r2SCAN meta-GGA run on AlZn6Ca2 in P-3m1, no. 164 finished: spectral reflectance R(λ) at 450 nm = 66 %, spectral reflectance R(λ) at 550 nm = 74 %, spectral reflectance R(λ) at 633 nm = 78 %, spectral reflectance R(λ) at 650 nm = 79 %
r2SCAN meta-GGA run on BiIn8Ca2 in P4/mmm, no. 123 finished: spectral reflectance R(λ) at 450 nm = 73 %, spectral reflectance R(λ) at 550 nm = 75 %, spectral reflectance R(λ) at 633 nm = 77 %, spectral reflectance R(λ) at 650 nm = 77 %
r2SCAN meta-GGA run on Cu3Pd4Te in Fmmm, no. 69 finished: spectral reflectance R(λ) at 450 nm = 51 %, spectral reflectance R(λ) at 550 nm = 60 %, spectral reflectance R(λ) at 633 nm = 62 %, spectral reflectance R(λ) at 650 nm = 63 %
r2SCAN meta-GGA run on Ru2NbMg in P4/mmm, no. 123 finished: spectral reflectance R(λ) at 450 nm = 62 %, spectral reflectance R(λ) at 550 nm = 59 %, spectral reflectance R(λ) at 633 nm = 54 %, spectral reflectance R(λ) at 650 nm = 53 %
r2SCAN meta-GGA run on Cu5Si in Cm finished: spectral reflectance R(λ) at 450 nm = 59 %, spectral reflectance R(λ) at 550 nm = 64 %, spectral reflectance R(λ) at 633 nm = 72 %, spectral reflectance R(λ) at 650 nm = 73 %
r2SCAN meta-GGA run on Al3AgCa3Si2 in P-62m, no. 189 finished: spectral reflectance R(λ) at 450 nm = 55 %, spectral reflectance R(λ) at 550 nm = 60 %, spectral reflectance R(λ) at 633 nm = 57 %, spectral reflectance R(λ) at 650 nm = 55 %
r2SCAN meta-GGA run on CaPtAgAl5 in Imm2 finished: spectral reflectance R(λ) at 450 nm = 61 %, spectral reflectance R(λ) at 550 nm = 59 %, spectral reflectance R(λ) at 633 nm = 56 %, spectral reflectance R(λ) at 650 nm = 56 %
r2SCAN meta-GGA run on In5AuCa in P4/mmm, no. 123 finished: spectral reflectance R(λ) at 450 nm = 66 %, spectral reflectance R(λ) at 550 nm = 72 %, spectral reflectance R(λ) at 633 nm = 73 %, spectral reflectance R(λ) at 650 nm = 73 %
r2SCAN meta-GGA run on Ca2NiCu4Ga3 in P-4m2 finished: spectral reflectance R(λ) at 450 nm = 65 %, spectral reflectance R(λ) at 550 nm = 71 %, spectral reflectance R(λ) at 633 nm = 73 %, spectral reflectance R(λ) at 650 nm = 73 %
r2SCAN meta-GGA run on RhNi2La2 in Immm, no. 71 finished: spectral reflectance R(λ) at 450 nm = 54 %, spectral reflectance R(λ) at 550 nm = 57 %, spectral reflectance R(λ) at 633 nm = 55 %, spectral reflectance R(λ) at 650 nm = 55 %
r2SCAN meta-GGA run on Zn8Co4Zr in I4/mmm, no. 139 finished: spectral reflectance R(λ) at 450 nm = 52 %, spectral reflectance R(λ) at 550 nm = 51 %, spectral reflectance R(λ) at 633 nm = 56 %, spectral reflectance R(λ) at 650 nm = 57 %
r2SCAN meta-GGA run on Pd2CaSi in Pnma, no. 62 finished: spectral reflectance R(λ) at 450 nm = 45 %, spectral reflectance R(λ) at 550 nm = 52 %, spectral reflectance R(λ) at 633 nm = 49 %, spectral reflectance R(λ) at 650 nm = 49 %
r²SCAN+U run on NiPrO3 in R-3c, no. 167 finished: spectral reflectance R(λ) at 450 nm = 13 %, spectral reflectance R(λ) at 550 nm = 15 %, spectral reflectance R(λ) at 633 nm = 21 %, spectral reflectance R(λ) at 650 nm = 22 %
r2SCAN meta-GGA run on InScY in I4mm, no. 107 finished: spectral reflectance R(λ) at 450 nm = 50 %, spectral reflectance R(λ) at 550 nm = 47 %, spectral reflectance R(λ) at 633 nm = 51 %, spectral reflectance R(λ) at 650 nm = 53 %
r2SCAN meta-GGA run on PtRhTi in P6_3/mmc, no. 194 finished: spectral reflectance R(λ) at 450 nm = 57 %, spectral reflectance R(λ) at 550 nm = 58 %, spectral reflectance R(λ) at 633 nm = 58 %, spectral reflectance R(λ) at 650 nm = 58 %
r2SCAN meta-GGA run on La3RhIr in C2/m finished: spectral reflectance R(λ) at 450 nm = 47 %, spectral reflectance R(λ) at 550 nm = 44 %, spectral reflectance R(λ) at 633 nm = 45 %, spectral reflectance R(λ) at 650 nm = 45 %
r2SCAN meta-GGA run on Al5Rh4Zr in P4/mmm, no. 123 finished: spectral reflectance R(λ) at 450 nm = 45 %, spectral reflectance R(λ) at 550 nm = 49 %, spectral reflectance R(λ) at 633 nm = 55 %, spectral reflectance R(λ) at 650 nm = 56 %
r2SCAN meta-GGA run on ZnPt2O6 in P-31m finished: spectral reflectance R(λ) at 450 nm = 24 %, spectral reflectance R(λ) at 550 nm = 20 %, spectral reflectance R(λ) at 633 nm = 16 %, spectral reflectance R(λ) at 650 nm = 17 %
r2SCAN meta-GGA run on NbCr in Pm-3m finished: spectral reflectance R(λ) at 450 nm = 59 %, spectral reflectance R(λ) at 550 nm = 58 %, spectral reflectance R(λ) at 633 nm = 56 %, spectral reflectance R(λ) at 650 nm = 56 %
r2SCAN meta-GGA run on zinc monoarsenide in P-1, no. 2 finished: spectral reflectance R(λ) at 450 nm = 42 %, spectral reflectance R(λ) at 550 nm = 42 %, spectral reflectance R(λ) at 633 nm = 40 %, spectral reflectance R(λ) at 650 nm = 40 %
r2SCAN meta-GGA run on La5Ir3In2 in I213 finished: spectral reflectance R(λ) at 450 nm = 49 %, spectral reflectance R(λ) at 550 nm = 45 %, spectral reflectance R(λ) at 633 nm = 43 %, spectral reflectance R(λ) at 650 nm = 43 %
r2SCAN meta-GGA run on AgPt3Sr2As4 in P-4m2, no. 115 finished: spectral reflectance R(λ) at 450 nm = 32 %, spectral reflectance R(λ) at 550 nm = 41 %, spectral reflectance R(λ) at 633 nm = 57 %, spectral reflectance R(λ) at 650 nm = 59 %
r2SCAN meta-GGA run on Ga7ZnAg4 in P-3m1, no. 164 finished: spectral reflectance R(λ) at 450 nm = 80 %, spectral reflectance R(λ) at 550 nm = 81 %, spectral reflectance R(λ) at 633 nm = 82 %, spectral reflectance R(λ) at 650 nm = 82 %
r2SCAN meta-GGA run on MnSiB in P2_1/m, no. 11 finished: spectral reflectance R(λ) at 450 nm = 46 %, spectral reflectance R(λ) at 550 nm = 49 %, spectral reflectance R(λ) at 633 nm = 47 %, spectral reflectance R(λ) at 650 nm = 47 %
r2SCAN meta-GGA run on Pd6Mg2B in Fm-3m, no. 225 finished: spectral reflectance R(λ) at 450 nm = 60 %, spectral reflectance R(λ) at 550 nm = 63 %, spectral reflectance R(λ) at 633 nm = 63 %, spectral reflectance R(λ) at 650 nm = 63 %
r2SCAN meta-GGA run on AlNi2Sc3 in Fd-3m, no. 227 finished: spectral reflectance R(λ) at 450 nm = 51 %, spectral reflectance R(λ) at 550 nm = 55 %, spectral reflectance R(λ) at 633 nm = 59 %, spectral reflectance R(λ) at 650 nm = 60 %
r2SCAN meta-GGA run on Ru2MnHf in P4/mmm, no. 123 finished: spectral reflectance R(λ) at 450 nm = 51 %, spectral reflectance R(λ) at 550 nm = 49 %, spectral reflectance R(λ) at 633 nm = 50 %, spectral reflectance R(λ) at 650 nm = 50 %
r2SCAN meta-GGA run on Ir4YCaGe4 in P4/mmm, no. 123 finished: spectral reflectance R(λ) at 450 nm = 39 %, spectral reflectance R(λ) at 550 nm = 43 %, spectral reflectance R(λ) at 633 nm = 48 %, spectral reflectance R(λ) at 650 nm = 49 %
r2SCAN meta-GGA run on MgRh6As4 in P-6m2 finished: spectral reflectance R(λ) at 450 nm = 50 %, spectral reflectance R(λ) at 550 nm = 47 %, spectral reflectance R(λ) at 633 nm = 47 %, spectral reflectance R(λ) at 650 nm = 48 %
r2SCAN meta-GGA run on InAg2Mg in P4/mmm, no. 123 finished: spectral reflectance R(λ) at 450 nm = 78 %, spectral reflectance R(λ) at 550 nm = 71 %, spectral reflectance R(λ) at 633 nm = 71 %, spectral reflectance R(λ) at 650 nm = 70 %
r2SCAN meta-GGA run on chromium diboride in P6_3/mmc, no. 194 finished: spectral reflectance R(λ) at 450 nm = 50 %, spectral reflectance R(λ) at 550 nm = 45 %, spectral reflectance R(λ) at 633 nm = 44 %, spectral reflectance R(λ) at 650 nm = 45 %
r2SCAN meta-GGA run on Al8Ag2Cu3 in Cmmm, no. 65 finished: spectral reflectance R(λ) at 450 nm = 66 %, spectral reflectance R(λ) at 550 nm = 60 %, spectral reflectance R(λ) at 633 nm = 51 %, spectral reflectance R(λ) at 650 nm = 49 %